Calculated properties

At the PBEsol on HSE06 geometries level, Pb on the Al site (Pb<sub>Al</sub>) in corundum (aluminum(III) oxide) (charge 0, spin 1/2, about C3 symmetry, nucleus: Al with 6 O at 1.88 to 1.96 Å, 2.96 Å from the atom with the most spin) shows a ²⁷Al C<sub>Q</sub> of 1.96 MHz and a N↑ − N↓ in the atom's Voronoi cell of -0.001 electrons.

At the DD-PBE0 on HSE06 geometries level, Au on the Al site (Au<sub>Al</sub>) in aluminium nitride (charge +1, spin 3/2, about C3v symmetry, nucleus: Al with 4 N at 1.88 to 1.89 Å, 3.14 Å from the atom with the most spin, mean of 3 alike) shows a ²⁷Al C<sub>Q</sub> of 3.57 MHz and a N↑ − N↓ in the atom's Voronoi cell of 0.004 electrons.